Computed values

r²SCAN+rVV10 gives AgIn3As2Se2 [P-4m2] a density of 5.66 g/cm³, a ΔE vs. competing phases of 11 meV/atom and an E_coh per atom of 3.25 eV atom⁻¹.

r²SCAN gives Na2ZnGeO4 [Pc] a calculated energy gap of 3.31 eV.

HSE06 gives NaLiS [P4/nmm] a calculated energy gap of 4.23 eV.

vdW-DF-cx predicts that ZrAsTe [Immm] has a formation enthalpy of -0.95 eV atom⁻¹.

r²SCAN predicts that the (10-12) surface of ZrTa2C3 [P-3m1] has a WF of 3.36 eV.

rev-vdW-DF2 predicts that SbAs [R3m] has a total magnetic moment per atom of 0.00 Bohr magnetons per atom.

r²SCAN predicts that LaPd2Al2 [P4/nmm] has a formation enthalpy of -0.89 eV atom⁻¹.

AFQMC on cohesion (against r²SCAN) gives hexagonal Li3P [P63/mmc] an auxiliary-field quantum Monte Carlo correction to the cohesive energy of 0.09 eV atom⁻¹.